Relaxed structures from a DFT study of the reaction Co(CO)3(NO)* → Co(CO)3* + NO* on Al/Co-terminated CoAl(110) precovered with 4.4 CH3 per nm²

They can include metastable forms and reference structures, such as a clean host or a free molecule. Learned potentials proposed many of the starting structures, and made any amorphous part.

A slab (Al32C4Co32H12), relaxed in rev-vdW-DF2 with the first 32 atoms held:
80
Lattice="9.8332 0 0 -3.2777 9.2708 0 0 0 25" pbc="T T F"
Al 0 0 6
Co 2.458 0 6
Al 4.917 0 6
Co 7.375 0 6
Co -0.819 2.318 6
Al 1.639 2.318 6
Co 4.097 2.318 6
Al 6.555 2.318 6
Al -1.639 4.635 6
Co 0.819 4.635 6
Al 3.278 4.635 6
Co 5.736 4.635 6
Co -2.458 6.953 6
Al 0 6.953 6
Co 2.458 6.953 6
Al 4.917 6.953 6
Co 0.819 1.159 8.007
Al 3.278 1.159 8.007
Co 5.736 1.159 8.007
Al 8.194 1.159 8.007
Al 0 3.477 8.007
Co 2.458 3.477 8.007
Al 4.917 3.477 8.007
Co 7.375 3.477 8.007
Co -0.819 5.794 8.007
Al 1.639 5.794 8.007
Co 4.097 5.794 8.007
Al 6.555 5.794 8.007
Al -1.639 8.112 8.007
Co 0.819 8.112 8.007
Al 3.278 8.112 8.007
Co 5.736 8.112 8.007
Co 2.452 0.01 9.986
Al 4.913 0.004 9.994
Al 9.824 0.002 10.002
Al 1.627 2.337 10.022
Co 4.106 2.321 9.996
Co 8.985 2.333 9.996
Co 0.817 4.647 9.999
Al 3.279 4.637 9.998
Co 5.743 4.621 9.999
Co -2.445 6.943 10.004
Al 4.918 6.934 10.034
Al -0.006 6.978 10.044
Co 2.463 6.955 10.006
Co 4.088 9.258 10.002
Al 6.554 2.302 10.056
Al -1.641 4.644 10.068
Co 0.751 1.169 11.931
Co 5.742 8.134 11.938
Co 5.622 1.093 11.996
Al 3.163 1.252 12.029
Co 2.451 3.596 11.987
Co 3.998 5.726 12.006
Co 0.821 8.271 11.981
Al 8.153 1.146 12.094
Al 4.949 3.445 12.054
Al -0.001 3.49 12.052
Co 7.36 3.467 12.085
Al 6.522 5.807 12.063
Co -0.818 5.88 12.052
Al 1.537 5.872 12.055
Al 3.317 8.059 12.087
Al -1.655 8.168 12.098
C 3.702 4.319 13.622
C 2.051 8.964 13.631
H 5.426 0.783 13.918
H 2.7 3.885 13.912
C 0.03 5.703 13.941
H 3.709 5.365 14.019
H 1.066 8.638 14.04
C 7.14 3.589 14.108
H 4.445 3.764 14.229
H 2.821 8.438 14.235
H 1.063 5.978 14.256
H -0.145 4.713 14.392
H 6.412 2.876 14.526
H 8.119 3.316 14.534
H 6.893 4.589 14.505
H -0.609 6.434 14.462
